{"compound": "InGaZnO4 (amorphous, quench rate = 270 K/ps)", "system": "O atom (bonded to 3 In and 1 Ga; 2.80 Å from the defect) at an O vacancy (charge +2; the missing O was bonded to 1 In, 1 Ga and 1 Zn; nearest metals Zn at 2.1 Å, In at 2.5 Å, Ga at 3.0 Å, Ga at 3.1 Å and Ga at 3.5 Å)", "method": "r2SCAN", "remark": "not checked against measurements; a learned potential made the glass; without the cell's charged background, about 0.2 eV higher per unit of positive charge; with the core hole its sign may differ", "initial-state O 1s binding-energy shift (relative to its element's mean in the defect-free film) [eV]": 0.62, "initial-state O 1s binding-energy shift (relative to the same atom without the defect) [eV]": 0.41}